Calculations on V_O with NH added, near the amorphous HfO2/amorphous In2O3 interface (d_int = 5.4 Å (in a-HfO2, from interface #1)) with TASK (remark: one site in one model; the passivant doesn't stay bonded at the defect; a nearby site is lower; a lower state of another sort isn't counted; includes a wider rearrangement of the stack; the same calculation in HSE06 missed its lab check) yield a transition level above valence band of amorphous In2O3 (+4/+2) of 0.98 eV and a transition level above valence band of amorphous In2O3 (+2/0) of 0.54 eV.